F on O's site next to La on Hf's site in HfO2 [Pca21] (charge -1, spin 1/2, on the O site with 3 Hf at a mean 2.10 Å, about C1 symmetry, nucleus: Hf with 6 O at 2.07 to 2.40 Å and 1 F at 2.15 Å, with the most spin) was studied in PBEsol on HSE06 geometries (remark: hardly checked against measurements for such a metal; this charge is never the stable one; the electron may be partly the host's own; the orbital term is left out, and may be large; the isotropic part lacks core polarization), where its ¹⁷⁷Hf isotropic hyperfine parameter a_iso equals 16.4 MHz and its ¹⁷⁷Hf dipolar HFC A_dip (A∥ = A_iso + 2A_dip) equals 7.64 MHz.
La on Hf's site next to W on Hf's site in HfZrO4 [Pc] (polar orthorhombic phase, Hf and Zr in alternate (001) planes, charge -1, spin 1, about C1 symmetry, nucleus: Hf with 7 O at 2.04 to 2.24 Å, 3.46 Å from the atom with the most spin) was studied in DD-PBE0 on HSE06 geometries (remark: hardly checked against measurements for such a metal; the isotropic part lacks core polarization), where its ¹⁷⁷Hf isotropic hyperfine parameter a_iso equals 7.12 MHz and its ¹⁷⁷Hf dipolar HFC A_dip (A∥ = A_iso + 2A_dip) equals 0.30 MHz.
Within r2SCAN on HSE06 geometries, a pair made of an Y-on-Hf substitution and a H interstitial defect in hafnium silicate (HfSiO4) [I4_1/amd, #141] (charge -1, spin 1/2, about C1 symmetry, nucleus: Hf with 8 O at 2.09 to 2.33 Å, 4.07 Å from the atom with the most spin) (remark: this charge is never the stable one; the isotropic part lacks core polarization) is found to have a ¹⁷⁷Hf isotropic hyperfine parameter a_iso of 20.2 MHz and a ¹⁷⁷Hf dipolar HFC A_dip (A∥ = A_iso + 2A_dip) of 1.49 MHz.
A pair made of a Hf-on-La substitution and a Sr-on-La substitution in hexagonal lanthana (charge +1, spin 1/2, about C1 symmetry, nucleus: Hf with 5 O at 2.01 to 2.12 Å, part of the defect, 3.1 Å from the atom with the most spin) was studied in PBEsol on HSE06 geometries (remark: a lower, rearranged state exists; the isotropic part lacks core polarization), where its ¹⁷⁷Hf isotropic hyperfine parameter a_iso equals -10.8 MHz and its ¹⁷⁷Hf dipolar HFC A_dip (A∥ = A_iso + 2A_dip) equals -0.43 MHz.
Within PBEsol on HSE06 geometries, Hf on Ge's site next to interstitial H in α-quartz GeO2 [P3121] (charge 0, spin 1/2, about C1 symmetry, nucleus: Hf with 4 O at 1.91 to 2.02 Å, part of the defect, 3.07 Å from the atom with the most spin) (remark: this charge is never the stable one; the isotropic part lacks core polarization) is found to have a ¹⁷⁷Hf isotropic hyperfine parameter a_iso of 65.0 MHz and a ¹⁷⁷Hf dipolar HFC A_dip (A∥ = A_iso + 2A_dip) of 4.90 MHz.
Hf on Al's site next to Zr on Al's site in α-Al2O3 [R-3c] (charge -1, spin 1/2, about C1 symmetry, nucleus: Hf with 6 O at 2.06 to 2.21 Å, part of the defect, 2.56 Å from the atom with the most spin) was studied in HSE06 hybrid DFT (remark: hardly checked against measurements for such a metal; the orbital term is left out, and may be large; the isotropic part lacks core polarization), where its ¹⁷⁷Hf isotropic hyperfine parameter a_iso equals 9.58 MHz and its ¹⁷⁷Hf dipolar HFC A_dip (A∥ = A_iso + 2A_dip) equals -7.48 MHz.
A Hf-on-Mg substitution in B1 magnesium oxide (charge +1, spin 1/2, about D4h symmetry, nucleus: Hf with 6 O at 2.08 to 2.17 Å, part of the defect and with the most spin) was studied in DD-PBE0 on HSE06 geometries (remark: hardly checked against measurements for such a metal; the orbital term is left out, and may be large; the isotropic part lacks core polarization), where its ¹⁷⁷Hf isotropic hyperfine parameter a_iso equals -117 MHz and its ¹⁷⁷Hf dipolar HFC A_dip (A∥ = A_iso + 2A_dip) equals -18.3 MHz.
A pair made of a Hf-on-Al substitution and a vacant N site in wurtzite aluminum nitride [P6_3mc, #186] (charge -1, spin 1/2, about C1 symmetry, nucleus: Hf with 4 N at 2.09 to 2.93 Å, part of the defect and with the most spin) was studied in DD-PBE0 on HSE06 geometries (remark: hardly checked against measurements for such a metal; the orbital term is left out, and may be large; the isotropic part lacks core polarization), where its ¹⁷⁷Hf isotropic hyperfine parameter a_iso equals 41.9 MHz and its ¹⁷⁷Hf dipolar HFC A_dip (A∥ = A_iso + 2A_dip) equals 28.7 MHz.